Q: What does DFT-PBEsol give for potassium tellurate(IV) (No. 147)?
A: The hole mass (harmonic mean over directions) is 2.098 m_e.